DFT results

We ran PBEsol+SOC on PtLi (space group #59) and found that its D(E) averaged from about 0.2 eV below to about 0.2 eV above EF is 0.559 states/eV per atom.

When Ag7In2 (space group #164) is calculated with DFT-PBEsol, the D(E) averaged from about 0.2 eV below to about 0.2 eV above EF is 0.273 states/eV per atom.

We ran sX-LDA on Cd3SbBr3 (space group #221) and found that its D(E) averaged from about 0.2 eV below to about 0.2 eV above EF is 0.100 states/eV per atom.

We ran DFT-r2SCAN on Zn2GeVP4 (space group #82) (lattice fixed to that of Zn2GeSiP4) and found that its D(E) averaged from about 0.2 eV below to about 0.2 eV above EF is 0.189 states/eV per atom, its spin polarization near the Fermi level is 100 % and its largest local magnetic moment (spin contribution) is 1.084 μ_B.

When Cu4Ag3Sn3 (space group P3m1) (-3% biaxial strain in the (0001) plane) is calculated with MS-PBEl, the D(E) averaged from about 0.2 eV below to about 0.2 eV above EF is 0.360 states/eV per atom.

When Fe6AlSn (space group #123) is calculated with DFT-r2SCAN, the D(E) averaged from about 0.2 eV below to about 0.2 eV above EF is 0.787 states/eV per atom, the spin polarization near the Fermi level is -56.33 % and the largest local magnetic moment (spin contribution) is 2.712 μ_B.

When MgPd4Au4 (space group #139) is calculated with DFT-PBEsol, the D(E) averaged from about 0.2 eV below to about 0.2 eV above EF is 0.435 states/eV per atom.

We ran BLYP on GeTa2Se4 (space group #12) and found that its D(E) averaged from about 0.2 eV below to about 0.2 eV above EF is 0.434 states/eV per atom.

We ran DFT-PBEsol on AgZnBi (space group #12) (under biaxial strain of -1.2% in the (010) plane) and found that its D(E) averaged from about 0.2 eV below to about 0.2 eV above EF is 0.234 states/eV per atom, its energy relative to the unstrained structure is 1.789 meV atom⁻¹ and its mean in-plane stress σ∥ (positive = tensile) is -1.061 GPa.

When Ti5Pt (space group #65) (+1% strain applied along the [010] axis) is calculated with DFT (LDA), the D(E) averaged from about 0.2 eV below to about 0.2 eV above EF is 1.289 states/eV per atom.

We ran DFT-PBEsol on V4CrRu (space group #123) and found that its D(E) averaged from about 0.2 eV below to about 0.2 eV above EF is 0.593 states/eV per atom.

When Nb2PdTe4 (space group #12) is calculated with SOGGA, the D(E) averaged from about 0.2 eV below to about 0.2 eV above EF is 0.550 states/eV per atom.

We ran optB88-vdW on Au2InSn (space group #59) (initial space group P21/m) and found that its D(E) averaged from about 0.2 eV below to about 0.2 eV above EF is 0.323 states/eV per atom.

When Nb2PtPd3 (space group #25) (under biaxial strain of +1.5% in the (100) plane) is calculated with DFT-HSE06, the D(E) averaged from about 0.2 eV below to about 0.2 eV above EF is 0.467 states/eV per atom.

When CaY2GaO (space group #123) is calculated with DFT-HSE06, the D(E) averaged from about 0.2 eV below to about 0.2 eV above EF is 0.318 states/eV per atom.

We ran rMGGAC on Y5Cu4Ga (space group #123) and found that its D(E) averaged from about 0.2 eV below to about 0.2 eV above EF is 0.588 states/eV per atom.

When Ca5PdCd4 (space group P4/mmm) is calculated with DFT-HSE06 (remark: doubtful: the k-mesh, or the interpolation on it, may be too coarse), the D(E) averaged from about 0.2 eV below to about 0.2 eV above EF is 0.573 states/eV per atom.

We ran DFT-PBEsol on ZrWGe (space group #129) and found that its D(E) averaged from about 0.2 eV below to about 0.2 eV above EF is 0.643 states/eV per atom.

We ran DFT-r2SCAN on CaAu4In2Sn (space group #166) and found that its D(E) averaged from about 0.2 eV below to about 0.2 eV above EF is 0.343 states/eV per atom.

When VIrCoSn (space group F-43m) (on the lattice of MnIrCoSn) is calculated with SOGGA, the D(E) averaged from about 0.2 eV below to about 0.2 eV above EF is 0.975 states/eV per atom, the mean Fermi speed is 1.595 10⁵ m/s, the spin polarization near the Fermi level is 35.32 % and the largest local magnetic moment (spin contribution) is 1.369 μ_B.

When TaRh5 (space group #65) is calculated with DFT-PBEsol, the D(E) averaged from about 0.2 eV below to about 0.2 eV above EF is 0.806 states/eV per atom, the Voigt–Reuss–Hill shear modulus is 158.8 GPa, the E_Hill is 402.2 GPa, the Poisson's ratio (Voigt–Reuss–Hill average) is 0.267, the aggregate compressional wave velocity VP is 6.032 km s⁻¹ and the S-wave velocity of the polycrystalline material is 3.403 km s⁻¹.

When LaCoAuGa2 (space group #129) is calculated with DFT-PBEsol, the D(E) averaged from about 0.2 eV below to about 0.2 eV above EF is 0.824 states/eV per atom.

We ran vdW-DF-C09 on PdAu6Sn (space group #139) and found that its D(E) averaged from about 0.2 eV below to about 0.2 eV above EF is 0.262 states/eV per atom.

When scandium antimonide (ScSb) (space group #194) (initialized in the NiAs-type phase) is calculated with DFT-PBEsol, the D(E) averaged from about 0.2 eV below to about 0.2 eV above EF is 0.245 states/eV per atom, the mean Fermi speed is 5.062 10⁵ m/s, the Voigt–Reuss–Hill shear modulus is 39.88 GPa, the E_Hill is 100.9 GPa, the ΔE relative to the B1 phase is 8.71 meV atom⁻¹ and the Poisson's ratio (Voigt–Reuss–Hill average) is 0.265.

When ScPd2Cd (space group #225) is calculated with MS2, the D(E) averaged from about 0.2 eV below to about 0.2 eV above EF is 0.557 states/eV per atom and the mean Fermi speed is 6.463 10⁵ m/s.

We ran DFT-r2SCAN on ReRuFeAl (space group F-43m) and found that its D(E) averaged from about 0.2 eV below to about 0.2 eV above EF is 0.622 states/eV per atom, its mean Fermi speed is 2.988 10⁵ m/s, its spin polarization near the Fermi level is -16.92 % and its largest local magnetic moment (spin contribution) is 2.442 μ_B.

We ran SCAN on IrPt3Cu2Al3 (space group #25) and found that its D(E) averaged from about 0.2 eV below to about 0.2 eV above EF is 0.425 states/eV per atom.

We ran DFT (LDA) on NbFeIrNi (space group #47) and found that its D(E) averaged from about 0.2 eV below to about 0.2 eV above EF is 0.651 states/eV per atom, its mean Fermi speed is 3.408 10⁵ m/s, its spin polarization near the Fermi level is -43.40 % and its largest local magnetic moment (spin contribution) is 1.628 μ_B.

We ran BEEF-vdW on Co3PdGe4 (space group C2/m) and found that its D(E) averaged from about 0.2 eV below to about 0.2 eV above EF is 0.644 states/eV per atom.

We ran DFT-HSE06 on Ni2In3 (space group #164) (-2.4% strain applied along the [0001] axis) and found that its D(E) averaged from about 0.2 eV below to about 0.2 eV above EF is 0.256 states/eV per atom.

When LaCr2SiGeC (space group #99) is calculated with r2SCAN+SOC, the D(E) averaged from about 0.2 eV below to about 0.2 eV above EF is 0.427 states/eV per atom, the largest local magnetic moment (spin contribution) is 2.053 μ_B and the maximum absolute site-resolved orbital moment m_orb is 0.006 μ_B.

When Bi3Se4 (space group #166) (at p = 2 GPa) is calculated with DFT (LDA), the D(E) averaged from about 0.2 eV below to about 0.2 eV above EF is 0.392 states/eV per atom.